Calculations on a surface Al atom (bonded to 3 N, and to C of the adsorbate; 1.6 Å below the adsorbate-free surface's top heavy atom) beside reacted GaMe3 (split into C2H6Ga (on Al and F) and CH3 (on Al)) on AlN (0001) face with adsorbed fluorine (F/top-layer Al atomic ratio = 0.75) (1.00 nm⁻² coverage) with r²SCAN+rVV10 (remark: the slab has an unscreened polarization field; other products may be lower) yield a shortest bond length Al-N of 1.93 Å, a longest bond length Al-N of 1.94 Å and a bond length Al-C (to the adsorbate) of 1.96 Å.